{"formula": "gold", "sg": "Fm-3m", "case": "Sb on Au's site at the coherent twin boundary on (111), ΔE = E(site) − E(bulk site)", "xc": "r²SCAN (VASP)", "remark": "not checked against measurements", "site energy at 0.0 Å from the fault center (hexagonal stacking) [eV]": -0.054, "site energy at 2.4 Å from the fault center (cubic stacking) [eV]": -0.041, "site energy at 4.8 Å from the fault center (cubic stacking) [eV]": -0.006}
{"formula": "elemental silicon", "sg": "P6_3/mmc", "case": "C on Si's site at the I3 (T2) stacking fault on (0001), charge q = 0, vs. the same site in the bulk crystal", "xc": "HSE06 on r²SCAN geometries (VASP)", "remark": "not checked against measurements", "site energy at 1.2 Å from the fault center (hexagonal stacking) [eV]": -0.017, "site energy at 2.0 Å from the fault center (cubic stacking) [eV]": -0.045, "site energy at 4.3 Å from the fault center (cubic stacking) [eV]": -0.044}
{"formula": "BAs", "sg": "F-43m", "case": "Tl on B's site at the coherent twin boundary on (111), a rotation twin, charge 0, relative to its site in the bulk", "xc": "r²SCAN (VASP)", "remark": "not checked against measurements", "segregation energy E_seg (negative if favourable) in locally hexagonal stacking, 1.1 Å from the fault centre on the anion-face side [eV]": -0.194, "site energy at 1.7 Å from the fault center toward the cation face (cubic stacking) [eV]": -0.119, "site energy at 3.8 Å from the fault center toward the anion face (cubic stacking) [eV]": 0.044, "site energy at 4.5 Å from the fault center toward the cation face (cubic stacking) [eV]": 0.008, "site energy at 6.6 Å from the fault center toward the anion face (cubic stacking) [eV]": 0.001}
{"formula": "indium(III) arsenide", "sg": "F-43m", "case": "Zr on In's site at the intrinsic stacking fault on (111), charge q = +1, vs. the same site in the bulk on the polar fault's lower-energy side", "xc": "r²SCAN (VASP)", "remark": "not checked against measurements; uncertain by about 0.005 eV from the potential step across the fault", "segregation energy in a hexagonally stacked layer 0.4 Å from the fault centre towards the cation face [eV]": -0.091, "segregation energy E_seg (negative if favourable) in locally hexagonal stacking, 3.1 Å from the fault centre on the anion-face side [eV]": -0.052, "site energy at 4.0 Å from the fault center toward the cation face (cubic stacking) [eV]": -0.036, "site energy at 11.1 Å from the fault center toward the cation face (cubic stacking) [eV]": 0.000}
{"formula": "gallium(III) arsenide", "sg": "F-43m", "case": "Tl on Ga's site at the antiphase boundary on (110), laterally shifted from the ideal geometry, q = 0, referenced to the corresponding bulk site", "xc": "r²SCAN (VASP)", "remark": "not checked against measurements; the reference site may not be converged", "site energy ΔE with a coordination shell of 1 Ga and 3 As, 0.9 Å from the central plane of the planar defect [eV]": -0.191, "segregation energy at a site with 4 arsenic neighbours, 3.0 Å from the fault centre [eV]": -0.080, "segregation energy at a site with 4 arsenic neighbours, 5.0 Å from the fault centre [eV]": 0.013, "segregation energy at a site with 4 arsenic neighbours, 7.0 Å from the fault centre [eV]": -0.046}
{"formula": "germanium", "sg": "Fd-3m", "case": "V on Ge's site at the extrinsic stacking fault on (111), charge q = +1, vs. the same site in the bulk crystal", "xc": "PBEsol on rescaled r²SCAN geometries (VASP)", "remark": "not checked against measurements; the charge may not stay on the guest", "site energy at 1.2 Å from the fault center (cubic stacking) [eV]": -0.009, "site energy at 2.0 Å from the fault center (hexagonal stacking) [eV]": 0.028, "site energy at 5.3 Å from the fault center (cubic stacking) [eV]": -0.030}
{"formula": "indium(III) antimonide", "sg": "F-43m", "case": "Cd on In's site at the intrinsic stacking fault on (111), charge q = -1, vs. the same site in the bulk on the polar fault's lower-energy side", "xc": "HSE06 on r²SCAN geometries (VASP)", "remark": "not checked against measurements; uncertain by about 0.005 eV from the potential step across the fault", "segregation energy in a hexagonally stacked layer 0.5 Å from the fault centre towards the cation face [eV]": 0.007, "segregation energy E_seg (negative if favourable) in locally hexagonal stacking, 3.3 Å from the fault centre on the anion-face side [eV]": -0.006}
{"formula": "carborundum", "sg": "F-43m", "case": "S on C's site at the intrinsic stacking fault on (111), charge q = 0, vs. the same site in the bulk crystal", "xc": "HSE06 on r²SCAN geometries (VASP)", "remark": "not checked against measurements; the charge may not stay on the guest", "segregation energy E_seg (negative if favourable) in locally hexagonal stacking, 0.3 Å from the fault centre on the anion-face side [eV]": 0.865, "segregation energy in a hexagonally stacked layer 2.2 Å from the fault centre towards the cation face [eV]": 0.537, "site energy at 4.7 Å from the fault center toward the cation face (cubic stacking) [eV]": 0.205}
{"formula": "C", "sg": "Fd-3m", "case": "As on C's site at the intrinsic stacking fault on (111), charge +1, relative to its site in the bulk", "xc": "HSE06 on r²SCAN geometries (VASP)", "remark": "not checked against measurements", "site energy at 0.3 Å from the fault center (hexagonal stacking) [eV]": -0.428, "site energy at 1.8 Å from the fault center (hexagonal stacking) [eV]": -0.256}
{"formula": "elemental silver", "sg": "Fm-3m", "case": "Al on Ag's site at the intrinsic stacking fault on (111), ΔE = E(site) − E(bulk site)", "xc": "r²SCAN (VASP)", "remark": "not checked against measurements", "site energy at 1.2 Å from the fault center (hexagonal stacking) [eV]": -0.016, "site energy at 3.6 Å from the fault center (cubic stacking) [eV]": 0.002, "site energy at 5.9 Å from the fault center (cubic stacking) [eV]": 0.003, "site energy at 10.7 Å from the fault center (cubic stacking) [eV]": 0.000}
{"formula": "gallium(III) phosphide", "sg": "F-43m", "case": "Si on P's site at the antiphase boundary on (110), laterally shifted from the ideal geometry, q = -1, referenced to the corresponding bulk site", "xc": "HSE06 on r²SCAN geometries (VASP)", "remark": "not checked against measurements; the reference site may not be converged", "site energy ΔE with a coordination shell of 1 P and 3 Ga, 1.0 Å from the central plane of the planar defect [eV]": -0.518, "segregation energy at a site with 4 gallium neighbours, 2.9 Å from the fault centre [eV]": 0.077}
{"formula": "scandium trialuminide", "sg": "Pm-3m", "case": "Ga on Sc's site at the coherent twin boundary on (111), reflection twin, referenced to its site in the bulk", "xc": "r²SCAN (VASP)", "remark": "not checked against measurements", "segregation energy at a site with 12 aluminum neighbours, 0.0 Å from the fault centre [eV]": -0.138, "segregation energy at a site with 12 aluminum neighbours, 2.3 Å from the fault centre [eV]": -0.171, "segregation energy at a site with 12 aluminum neighbours, 4.7 Å from the fault centre [eV]": 0.020}